ωB97M-V//r²SCAN+rVV10 predicts that the N2O/MgO(100) adsorption system with a bare substrate (molecularly adsorbed at 0.71 per nm²) has an adsorption energy (negative if bound) of -0.34 eV.
RPBE-D3//r²SCAN+rVV10 predicts that benzene adsorbed on amorphous SiO2 with 4.1 F per nm² (molecularly adsorbed at 0.69 per nm²) (remark: not checked against measurements; one small patch, and a learned potential made the glass; the surface is metastable, as it has a lower form) has an adsorption energy (negative if bound) of -0.48 eV.
PBE0-D3(BJ) predicts that the gas-phase reaction Sn(allyl)Cl3 → SnCl3 + allyl has a shortest Sn-C distance to the leaving ligand in the reactant of 2.147 Å, a longest Sn-C distance to the leaving ligand in the reactant of 3.881 Å, a total Wiberg-Mayer bond order to the leaving ligand of 0.86, a relaxed force constant of the bond that breaks of 191 N/m, a Bader charge on the leaving ligand in the reactant of -0.21 e and an electronic dissociation energy to unrelaxed fragments of 268 kJ/mol.
LC-ωPBE-D3(BJ)/SMD//B3LYP-D4 predicts that hydrolytic cleavage of the silicon–carbon bond in Si(OH)3-CH2SiH3 (a molecular model for SiC or SiCO) by H3O⁺ in aqueous acid (with 2 extra explicit water molecules and 1 M etchant, via a direct route with no adduct, other than the lowest route identified) (remark: this method missed its lab check; probably too high, as the hydronium must stay beside the bond) has a Gibbs energy barrier at 25 °C (largest rise from the reactants or any minimum reached first) of 150.8 kJ/mol.
PBEsol on rescaled r²SCAN geometries gives F bound to the N vacancy in tungsten mononitride [Pm-3m, No. 221] (F coordinated by 4 W and 8 N, vacancy formation energy included, F referenced to F2 gas and removed N to elemental N) (remark: not checked against measurements) a solution energy (without zero-point energy) of -0.92 eV and a solution energy (with zero-point energy from r2SCAN) of -0.89 eV.
rev-vdW-DF2 predicts that Me-amd* + N2H4* → HMe-amd* + NH2NH* on the Ru(10-11) surface (HMe-amd: N,N'-dimethylacetamidine, Me-amd: N,N'-dimethylacetamidinate) (remark: this method missed its lab check) has an activation barrier from the separately adsorbed reactants of 0.70 eV.
a collision-limit estimate on PBE0-D3(BJ) predicts that the gas-phase reaction InMe2(Me-amd) → InMe2 + Me-amd (Me-amd: N,N'-dimethylacetamidinato) (remark: not checked against measurements) has a log10 of an upper bound on the high-pressure rate constant in s⁻¹ (200 °C) of -17.4, a log10 of an upper bound on the high-pressure rate constant in s⁻¹ (300 °C) of -10.9 and a log10 of an upper bound on the high-pressure rate constant in s⁻¹ (400 °C) of -6.3.
LAK ΔSCF on r²SCAN geometries gives an O atom (neighbours Zn at 1.92 Å (which has 4 O), Zn at 2.03 Å (4 O), In at 2.09 Å (6 O), In at 2.28 Å (6 O); 1.77 Å from the defect) at an O vacancy (charge +2; the missing O was bonded to 1 In, 1 Ga and 2 Zn; nearest metals Zn at 1.6 Å, In at 2.3 Å, Zn at 2.3 Å, Ga at 2.7 Å and In at 3.4 Å) in amorphous InGaZnO4 quenched at 270 K/ps (remark: not checked against measurements; a learned potential made the glass; without the cell's charged background, about 0.2 eV higher per unit of positive charge) a core-level O 1s binding-energy shift (relative to its element's mean in the defect-free film) of 0.33 eV.